| crystal | space group | experimental value | theory | result |
|---|---|---|---|---|
| Fe4Co4GaAl4Si3 | P-43m | - | r²SCAN | density 6.93 g/cm^3; ΔE vs. competing phases 38 meV per atom; cohesive energy (E_coh) 4.66 eV per atom; D(E_F) 0.13 per eV per atom |
| TiHf5Ba2Ra4O18 | #38 | - | r²SCAN | density 9.08 g/cm^3; ΔE vs. competing phases 3 meV per atom; cohesive energy (E_coh) 6.81 eV per atom |
| PaCoGe (protactinium cobalt germanide) | #186 | - | r²SCAN | density 11.26 g/cm^3; cohesive energy (E_coh) 5.53 eV per atom |
| IrSi2 (iridium silicide) | #64 | - | rev-vdW-DF2 | density 9.13 g/cm^3; ΔE vs. competing phases 153 meV per atom; D(E_F) 0.47 per eV per atom |
| NiScO3 (nickel scandium oxide) | #146 | - | r2SCAN+U | density 4.92 g/cm^3 |
| ZrW2N4 (zirconium tungsten nitride) | #164 | - | r²SCAN | density 10.52 g/cm^3; cohesive energy (E_coh) 6.36 eV per atom; D(E_F) 0.44 per eV per atom |
| Cd7ZnTe8 (cadmium zinc telluride) | #216 | - | r2SCAN+rVV10 | density 5.76 g/cm^3; ΔE vs. competing phases 7 meV per atom; cohesive energy (E_coh) 2.45 eV per atom |
| Co4Al2O9 (cobalt aluminum oxide) | #165 | - | r²SCAN | density 5.66 g/cm^3; ΔE vs. competing phases 33 meV per atom; cohesive energy (E_coh) 5.40 eV per atom |
| K3LiFeH6 (potassium lithium iron hydride) | #167 | - | r2SCAN+rVV10 | density 2.15 g/cm^3; ΔE vs. competing phases 22 meV per atom; cohesive energy (E_coh) 2.40 eV per atom |
| Y3CO | #70 | - | r²SCAN | density 5.20 g/cm^3; ΔE vs. competing phases 23 meV per atom; cohesive energy (E_coh) 6.10 eV per atom; D(E_F) 0.43 per eV per atom |
| MnFe2Co intermetallic | #216 | - | r²SCAN | density 7.81 g/cm^3; ΔE vs. competing phases 159 meV per atom; cohesive energy (E_coh) 4.32 eV per atom; D(E_F) 0.94 per eV per atom |
| CdI2-type silicon(IV) sulfide | - | SiS2 (Ibam): density 2020 kg/m³, or 2.02 g/cm³ (298 K), cohesive energy 4.21 eV per atom (heats of formation) | r2SCAN+rVV10 | density 2.79 g/cm^3; ΔE vs. competing phases 98 meV per atom; cohesive energy (E_coh) 4.31 eV per atom |